formula & case & functional & remark & isotropic ²⁹Si hyperfine coupling a [MHz] & axial ²⁹Si hyperfine coupling b (A∥ = a + 2b) [MHz] \\
\hline
4H-SiC & Fe in an interstitial position, 4H polytype, charge 0, spin 1, about C3v symmetry, nucleus: Si with 4 C at 1.81 to 1.89 Å, 3.86 Å from the atom with the most spin, mean of 3 alike & DD-PBE0 on HSE06 geometries & the isotropic part lacks core polarization & -12.4 & -1.20 \\
Si-I & substitutional C paired with substitutional Zn, charge 0, spin 1, about C3v symmetry, nucleus: Si with 4 Si at 2.35 to 2.37 Å, 2.35 Å from the atom with the most spin, mean of 6 alike & DD-PBE0 on HSE06 geometries & the isotropic part lacks core polarization & -3.73 & -2.41 \\